Computed values

Task: estimate the r²SCAN+rVV10 result for Li_{i} in paraguanajuatite (Bi2Se3).
Answer: Bader charge of the Li atom in charge state +1 0.89 e

Q: What does r2SCAN give for Li_{B} in zinc-blende BP [F-43m]?
A: The Bader charge of the Li atom in charge state +1 is 0.83 e, the Bader charge of the Li atom in charge state -1 is 0.79 e and the Bader charge of the Li atom in charge state -2 is 0.78 e.

Q: What does r2SCAN give for Li on Si's site in Si2CN4 [Aea2] (remark: this charge state isn't settled)?
A: The Bader charge of the Li atom in charge state +3 is 0.91 e, the Bader charge of the Li atom in charge state -1 is 0.88 e and the Bader charge of the Li atom in charge state -3 is 0.88 e.